Calculations on Sc5Ru [C2/m] with r2SCAN+rVV10 yield a magnetic moment per atom of 0.00 μB per atom.
With r²SCAN, we obtain for Ba2P2Zn [Ibam] a magnetic moment per atom of 0.00 μB per atom.
With r2SCAN+rVV10, we obtain for C3Cr2Nb2 [C2/m] a magnetic moment per atom of 0.00 μB per atom.
With r2SCAN+U, we obtain for FeO (iron(II) oxide) [I-4m2] a magnetic moment per atom of 0.00 μB per atom.